{"formula": "O-vacancy defect in an a-In-W-O film composition of In:W = 5:1 (atomic)", "case": "sample of 23 electron-trapping sites, Fermi energy at the conduction band edge", "xc": "HISS", "remark": "a learned potential made the glass; not checked against measurements; single trapped electrons weren't searched, and may be lower in hybrids", "fraction of sites with thermodynamically stable charge state 0 [%]": 65, "fraction of sites with thermodynamically stable charge state +2 [%]": 35}
{"formula": "an O vacancy in amorphous In-Si-Zn oxide (In:Si:Zn = 3:1:2)", "case": "23 sampled sites that can trap electrons, Fermi level at the conduction band minimum", "xc": "DD-PBE0", "remark": "a learned potential made the glass; not checked against measurements", "fraction of sites with thermodynamically stable charge state 0 [%]": 74, "fraction of sites with thermodynamically stable charge state +2 [%]": 26}